Calculated properties

Ba4BiTe2I [#139] by MS-PBEl → E_f -1.66 eV per atom
In3Al2AsSb4 [#160] by SevenNet-l3i5 (machine-learned potential) → lowest zone-center optical phonon frequency (negative if imaginary) 23.20 cm^-1
YAg2Ga2 [#69] by HSEsol → computed band gap Eg 0.00 eV
ordered Mo0.625W0.375 [#65] by DFT (PBEsol) → λ 0.365, electronic mean free path at room temperature 13.48 nm